Formula & System & Theory & Remark & Average reaction energy per molecule [eV] & Reaction energy of putting back the most weakly held molecule [eV] \\
\hline
a-SiO$_{2}$ with a surface OH coverage of 4.1 per nm² & full inhibitor layer of butyl(dimethylamino)dimethylsilane (bound by SiMe2(nBu)(NMe2) + H* → SiC6H15* + C2H7N), 1.45 nm² cell, 2.1 molecules per nm² & ωB97M-V//r2SCAN+rVV10 & r2SCAN+rVV10 missed its lab check on layers' densities and losses; one patch of a glass that a learned potential made; the slab has a lower form & -1.30 & -1.42 \\
NH$_{2}$/NH-terminated amorphous Si$_{3}$N$_{4}$ (4.3 NH$_{2}$/nm², 4.3 NH/nm²) & full inhibitor layer of butanoic acid (bound by nPrCOOH + NH2* → C4H7O2* + NH3), 1.16 nm² cell, 4.3 molecules per nm² & optB88-vdW//r2SCAN+rVV10 & r2SCAN+rVV10 missed its lab check on layers' densities and losses; one patch of a glass that a learned potential made; the slab has a lower form & -0.78 & -0.76 \\